Calculated properties

rev-vdW-DF2 gives Mo(N(CH3)2)4/Mo(321) with 16.2 nm⁻² of preadsorbed B (in-plane cell area 1.67 nm²) (remark: includes a transfer of charge that depends on the cell, and is probably overstated) a longest Mo-N bond length in the adsorbate of 1.95 angstrom, a longest C-N bond length in the adsorbate of 1.47 angstrom and a r(C–H) within the adsorbate of 1.15 angstrom.